Simulation summary

At the rev-vdW-DF2//r2SCAN+rVV10 level, the reaction SiH4(g) + H* → SiH3* + H2(g) (exchange with a surface group; the molecule's Si atom gives one of its own H atoms to the leaving group, and takes the surface's) at a surface Si atom on H-covered Si(001)-2×1, strained by −3.0% in its plane (2.22 nm² cell) (remark: not checked against measurements) shows a reactant adsorption energy (negative if bound) of -0.14 eV, an E(separated products) − E(separated reactants) of -0.20 eV, a reaction energy from separated reactants to adsorbed products, before desorption of -0.24 eV and a desorption energy of the volatile product of 0.05 eV.
At the HSE06-D3(BJ)//r2SCAN+rVV10 level, the reaction H2S(g) → SH* + H* (dissociative adsorption) at two bonded surface atoms (bare Ge and bare Ge) on H-terminated Ge(110) except at the reaction site (lateral cell area of 1.36 nm²) (remark: not checked against measurements) shows a reactant adsorption energy (negative if bound) of -0.81 eV and a reaction energy relative to the separated reactants of -1.92 eV.
At the r2SCAN+rVV10 level, the reaction GeH2(g) + H* → GeH3* (insertion in a surface bond) at a surface Ge atom next to Si on H-covered Si(001)-2×1 (2.36 nm² cell) (remark: not checked against measurements) shows a reactant adsorption energy (negative if bound) of -1.07 eV and a reaction energy relative to the separated reactants of -2.39 eV.
According to rev-vdW-DF2//r2SCAN+rVV10, the etch step *In + *OH + HI(g) → *In-I + H2O(g) (HI turning OH into H2O, with its I going to In) on a-InGaZnO$_4$ with 6.9 OH/nm² (A = 1.16 nm² per surface cell) (remark: not checked against measurements; one patch of a glass that a learned potential made; the surface is metastable, as it has a lower form) has a reactant adsorption energy before reaction (negative means binding) of -0.39 eV, an energy of reaction between the separated reactants and the separated products of -1.06 eV, a ΔE (separated reactants → separated products, best site) of -1.26 eV and a reaction energy from the separated reactants to the adsorbed products, before desorption of -1.54 eV.
According to HSE06-D3(BJ)//r2SCAN+rVV10 with a CCSD(T) cluster correction, the reaction N-SiH(NMe2)2* + H → N-SiH(NMe2)* + HNMe2 (ligand's removal by a hydrogen atom; following N-H* + SiH(NMe2)3 → N-SiH(NMe2)2* + HNMe2; the grafted Si is bonded to one NH of the surface) on β-Si$_3$N$_4$(0001) surface with 6.0 NH$_2$/nm² and 6.0 NH/nm² (lateral cell area of 1.50 nm²) (remark: not checked against measurements) has a reactant adsorption energy (negative if bound) of -0.05 eV and an E(separated products) − E(separated reactants) of 0.18 eV.
At the RPBE//r2SCAN+rVV10 level, the etch step (*O)SiF3 + COF2(g) → *OCOF + SiF4(g) (COF2 breaking the last Si-O back bond; once the site has reacted with 2 HF) on α-cristobalite SiO2(101) with 4.9 F per nm² (1.63 nm² cell) (remark: not checked against measurements) shows an E$_{ads}$ of the reactant (negative if bound) of 0.01 eV, a net energy change from isolated reactants to isolated products of -0.19 eV, an overall reaction energy at the best site identified (reactants and products both separated) of -0.28 eV and a reaction energy from separated reactants to adsorbed products of 0.02 eV.
At the RPBE//r2SCAN+rVV10 level, the ligand transfer F* + CCl4 → Cl* + CFCl3, which hands Cl to a top Al atom (originally bonded to 6 F) on α-AlF$_3$(01-12), six-coordinated site (A = 1.92 nm² per surface cell) (remark: not checked against measurements) shows a reactant adsorption energy before reaction (negative means binding) of 0.40 eV, an energy of reaction between the separated reactants and the separated products of 0.20 eV, a reaction energy from the separated reactants to the adsorbed products, before desorption of 0.58 eV and an energy to desorb the gaseous product of -0.39 eV.
According to rev-vdW-DF2//r2SCAN+rVV10, the etch step CH3Cl(g) → CH3 (on 1 N) + Cl (on 1 Ga) (CH3Cl breaking its C-Cl bond) on bare GaN(10-10) (0.99 nm² cell) (remark: not checked against measurements) has an E$_{ads}$ of the reactant (negative if bound) of -0.74 eV and a reaction energy from separated reactants to product of -2.30 eV.
According to r2SCAN+rVV10, the reaction O-H* + TaCl5 → O-TaCl4* + HCl (first ligand exchange) on hydroxylated monoclinic HfO2(-111), with 2.3 terminal OH and 2.3 bridging OH per nm² (1.31 nm² cell) (remark: not checked against measurements; other bonds change too) has a reactant adsorption energy (negative if bound) of -3.07 eV, an E(separated products) − E(separated reactants) of -1.26 eV, a reaction energy from separated reactants to adsorbed products, before desorption of -1.94 eV and a desorption energy of the volatile product of 0.68 eV.
At the rev-vdW-DF2//r2SCAN+rVV10 level, the reaction GaH(g) + NH2* → NH(GaH2)* (insertion in a surface bond) at a surface Al atom on H/AlN(0001), with the reaction site excluded from the H coverage (0.75 ML H coverage, H on an adjacent Al, 1.00 nm² surface cell) (remark: not checked against measurements; the surface rearranged as it relaxed) shows a reactant adsorption energy (negative if bound) of -2.40 eV and a reaction energy relative to the separated reactants of -1.79 eV.
According to rev-vdW-DF2//r2SCAN+rVV10, the etch step HCl(g) → Cl (on 3 Cu) + H (on 3 Cu) (HCl breaking its H-Cl bond) on clean Cu(111) surface (A = 0.88 nm² per surface cell) (remark: not checked against measurements) has a reactant adsorption energy before reaction (negative means binding) of -0.17 eV and a reaction energy from the separated reactants to the product of -1.22 eV.
According to HSE06-D3(BJ)//r2SCAN+rVV10, the etch step *Zr + *OH + HBr(g) → *Zr-Br + H2O(g) (HBr turning OH into H2O) on hydroxylated monoclinic ZrO2(001), with 7.5 bridging OH per nm² (1.07 nm² cell) (remark: not checked against measurements) has an E$_{ads}$ of the reactant (negative if bound) of -0.45 eV, a net energy change from isolated reactants to isolated products of 0.00 eV, an overall reaction energy at the best site identified (reactants and products both separated) of -0.16 eV, a reaction energy from separated reactants to adsorbed products of -1.18 eV and an E$_{des}$ of the gaseous product of 1.18 eV.
According to r2SCAN+rVV10, the reaction SiCl3CH3(g) → SiCl2CH3* + Cl* (dissociative adsorption; SiCl2CH3 goes to the C atom and Cl to the Si atom) at an atom of a step's edge and a top atom bonded to it (bare C and bare Si) on 4H-SiC(0001) with bilayer-height steps and H termination away from the reaction site (lateral cell area of 2.62 nm²) (remark: not checked against measurements) has a reactant adsorption energy (negative if bound) of -0.73 eV and a reaction energy relative to the separated reactants of -1.96 eV.
At the RPBE//r2SCAN+rVV10 level, the ligand transfer F* + SiCl4 → Cl* + SiFCl3, which hands Cl to a top Al atom (originally bonded to 3 O and 3 F; already with 1 Cl in place of as many F) on fluorinated alpha-Al$_2$O$_3$(0001), 15.3 F/nm² (A = 1.37 nm² per surface cell) (remark: not checked against measurements) shows a reactant adsorption energy before reaction (negative means binding) of 0.19 eV and a ΔE$_{rxn}$ (separated reactants → separated products, lowest-energy surface configuration found) of 1.03 eV.
According to rev-vdW-DF2//r2SCAN+rVV10, the reaction O-H* + ZrCp(NMe2)3 → O-Zr(C5H5)(NMe2)2* + HNMe2 (first ligand exchange) on hydroxyl-terminated hexagonal La$_2$O$_3$(0001) with a surface OH density of 10.0 nm⁻² (lateral cell area of 1.20 nm²) (remark: not checked against measurements) has a reactant adsorption energy (negative if bound) of -1.12 eV, an E(separated products) − E(separated reactants) of -1.13 eV, a ΔE$_{rxn}$ from the separated reactants to the separated products, at the most favourable site found of -1.63 eV, a reaction energy from separated reactants to adsorbed products, before desorption of -1.57 eV and a desorption energy of the volatile product of 0.44 eV.
According to rev-vdW-DF2//r2SCAN+rVV10, the ligand transfer F* + AlCl(CH3)2 → Cl* + AlF(CH3)2, which hands Cl to a top Hf atom (originally bonded to 6 F) on HfF$_4$ in amorphous form (A = 1.39 nm² per surface cell) (remark: not checked against measurements; a ligand has nearly transferred in the adsorbed state; one site of one small amorphous model) has a reactant adsorption energy before reaction (negative means binding) of -1.55 eV.
At the RPBE//r2SCAN+rVV10 level, the reaction Zn(CH3)2(g) → ZnCH3* + CH3* (dissociative adsorption; ZnCH3 goes to the P atom and CH3 to the In atom) at two top atoms that surface each other across a trough (bare In and bare P) on clean InP(110) (1.47 nm² cell) (remark: not checked against measurements) shows a reactant adsorption energy (negative if bound) of 0.31 eV and a reaction energy relative to the separated reactants of -0.04 eV.
At the r2SCAN+rVV10 level, the reaction Ni(CO)4 → Ni(CO)3* + CO* (dissociative adsorption) on Ir(111) clean surface (lateral cell area of 1.02 nm²) (remark: not checked against measurements) shows a reactant adsorption energy (negative if bound) of -4.02 eV and a reaction energy relative to the separated reactants of -4.48 eV.
At the r2SCAN+rVV10 level, the reaction In(CH3)3(g) → In(CH3)2* + CH3* (dissociative adsorption; In(CH3)2 goes to the As atom and CH3 to the Ga atom) at a threefold atom at the trench's edge and the dimer atom that it bears (bare Ga and bare As) on clean β2(2×4) reconstruction of GaAs(001) (lateral cell area of 2.55 nm²) (remark: not checked against measurements) shows a reactant adsorption energy (negative if bound) of -0.71 eV and a reaction energy relative to the separated reactants of -1.91 eV.